transition-state theory on optB88-vdW//r2SCAN+rVV10 run on bare W(110), HfCl4 adsorbed on a full inhibitor layer of diethyl sulfide (bound by Et2S → C2H5S* + C2H5*; 2.7 per nm²), 1.48 nm² cell, gas at 10 Pa (remark: not checked against measurements; with estimated vibrations) finished: log10 of the fractional coverage of physisorbed or chemisorbed intact molecules in equilibrium with the gas at 250 °C, not counting reactions = -7.4
transition-state theory on rev-vdW-DF2//r2SCAN+rVV10 run on bare Cu(111), Hf(NO3)4 adsorbed on a full inhibitor layer of butanethiol (bound by BuSH → C4H9S* + ½ H2; 6.1 per nm²), 1.48 nm² cell, gas at 10 Pa (remark: not checked against measurements; with estimated vibrations) finished: log10 of the fractional coverage of physisorbed or chemisorbed intact molecules in equilibrium with the gas at 250 °C, not counting reactions = -8.2
transition-state theory on rev-vdW-DF2//r2SCAN+rVV10 run on a-Ta₂O₅ slab with 4.7 surface OH per nm², MoO2Cl2 adsorbed on a full inhibitor layer of ethanol (bound by EtOH + OH* → C2H5O* + H2O; 4.7 per nm²), A = 1.27 nm², P = 10 Pa (remark: not checked against measurements; one patch of a glass that a learned potential made; the slab has a lower form; with estimated vibrations) finished: log10 of the fractional coverage of physisorbed or chemisorbed intact molecules in equilibrium with the gas at 400 °C, not counting reactions = -9.9
transition-state theory on rev-vdW-DF2//r2SCAN+rVV10 run on a-SiO₂ in the dried state (surface concentration of free OH: 1.4/nm²) with Si sites that are strained and exposed, tricarbonyl(trimethylenemethane)ruthenium adsorbed on a full inhibitor layer of aniline (bound by aniline → C6H6N* + H*; 1.4 per nm²), less one molecule per cell,, A = 1.45 nm², P = 10 Pa (remark: not checked against measurements; one patch of a glass that a learned potential made; the slab has a lower form; with estimated vibrations) finished: log10 of the fractional coverage of physisorbed or chemisorbed intact molecules in equilibrium with the gas at 250 °C, not counting reactions = -9.0
transition-state theory on r2SCAN+rVV10 run on a-HfO₂ slab with 6.7 surface OH per nm², MoCl5 adsorbed on a full inhibitor layer of (dimethylamino)trimethylsilane (bound by SiMe3(NMe2) + H* → SiC3H9* + C2H7N; 2.5 per nm²), A = 1.19 nm², P = 10 Pa (remark: not checked against measurements; one patch of a glass that a learned potential made; with estimated vibrations) finished: log10 of the fractional coverage of physisorbed or chemisorbed intact molecules in equilibrium with the gas at 400 °C, not counting reactions = -8.0
transition-state theory on rev-vdW-DF2//r2SCAN+rVV10 run on amorphous InGaZnO4 with 6.9 OH per nm², bis(ethylcyclopentadienyl)ruthenium adsorbed on a full inhibitor layer of (dimethylamino)trimethylsilane (bound by SiMe3(NMe2) + H* → SiC3H9* + C2H7N; 3.4 per nm²), 1.16 nm² cell, gas at 10 Pa (remark: not checked against measurements; crowded by its periodic images; one patch of a glass that a learned potential made; the slab has a lower form; with estimated vibrations) finished: log10 of the fractional coverage of physisorbed or chemisorbed intact molecules in equilibrium with the gas at 250 °C, not counting reactions = -8.8
transition-state theory on ωB97M-V//r2SCAN+rVV10 run on a-Al₂O₃ slab with 7.2 surface OH per nm², dicarbonyl(cyclopentadienyl)cobalt adsorbed, A = 1.11 nm², P = 10 Pa (remark: not checked against measurements; includes a surface proton's move; one patch of a glass that a learned potential made; the slab has a lower form) finished: log10 of the fractional coverage of physisorbed or chemisorbed intact molecules in equilibrium with the gas at 250 °C, not counting reactions = -6.4
transition-state theory on rev-vdW-DF2//r2SCAN+rVV10 run on bare C54-TiSi2(001), HfI4 adsorbed, 1.57 nm² cell, gas at 10 Pa (remark: not checked against measurements; the slab has a lower form) finished: log10 of the fractional coverage of physisorbed or chemisorbed intact molecules in equilibrium with the gas at 250 °C, not counting reactions = 0.0
transition-state theory on HSE06-D3(BJ)//r2SCAN+rVV10 run on a-TiO₂ slab with 4.1 surface OH per nm², tetrakis(dimethylamido)titanium adsorbed on a full inhibitor layer of bis(dimethylamino)dimethylsilane (bound by SiMe2(NMe2)2 + H* → SiC4H12N* + C2H7N; 2.0 per nm²), A = 1.46 nm², P = 10 Pa (remark: not checked against measurements; one patch of a glass that a learned potential made; with estimated vibrations) finished: log10 of the fractional coverage of physisorbed or chemisorbed intact molecules in equilibrium with the gas at 250 °C, not counting reactions = -6.2
transition-state theory on optB88-vdW//r2SCAN+rVV10 run on 2×1-reconstructed Si(100) with both atoms of each dimer terminated by one H apiece, PH3 adsorbed, A = 1.18 nm², P = 10 Pa (remark: not checked against measurements) finished: log10 of the fractional coverage of physisorbed or chemisorbed intact molecules in equilibrium with the gas at 250 °C, not counting reactions = -8.3
transition-state theory on optB88-vdW//r2SCAN+rVV10 run on clean Ru(0001), HfCl4 adsorbed on a full inhibitor layer of butylphosphonic acid (bound by BuPO3H2 → PC4H10O3* + ½ H2; 5.7 per nm²), A = 1.57 nm², P = 10 Pa (remark: not checked against measurements; the reference layer relaxed to a lower form; with estimated vibrations) finished: log10 of the fractional coverage of physisorbed or chemisorbed intact molecules in equilibrium with the gas at 250 °C, not counting reactions = -6.9
transition-state theory on HSE06-D3(BJ)//r2SCAN+rVV10 run on β-Si3N4(0001) with 6.0 OH and 6.0 NH per nm², tris(acetylacetonato)ruthenium adsorbed, 1.50 nm² cell, gas at 10 Pa (remark: not checked against measurements; a lower, reacted state exists; the slab has a lower form) finished: log10 of the fractional coverage of physisorbed or chemisorbed intact molecules in equilibrium with the gas at 250 °C, not counting reactions = -6.8
transition-state theory on rev-vdW-DF2//r2SCAN+rVV10 run on pristine (100) surface of TiN, bis(ethylcyclopentadienyl)ruthenium adsorbed on a full inhibitor layer of dichlorodimethylsilane (bound by SiMe2Cl2 → SiC2H6Cl* + Cl*; 1.7 per nm²), less one molecule per cell,, A = 1.78 nm², P = 10 Pa (remark: not checked against measurements; with estimated vibrations) finished: log10 of the fractional coverage of physisorbed or chemisorbed intact molecules in equilibrium with the gas at 250 °C, not counting reactions = -3.6
transition-state theory on r2SCAN+rVV10 run on bare Mo(110), bis(acetylacetonato)dioxomolybdenum adsorbed on a full inhibitor layer of butanethiol (bound by BuSH → C4H9S* + ½ H2; 5.9 per nm²), less one molecule per cell,, 1.54 nm² cell, gas at 10 Pa (remark: not checked against measurements; with estimated vibrations) finished: log10 of the fractional coverage of physisorbed or chemisorbed intact molecules in equilibrium with the gas at 250 °C, not counting reactions = -7.2